BiAgBa₄ (space group C2/c, #15) was studied in DFT (r2SCAN), where its average partial charge on barium by Bader partitioning equals 0.90 e, its average partial charge on silver by Bader partitioning equals -1.59 e and its average partial charge on bismuth by Bader partitioning equals -2.00 e.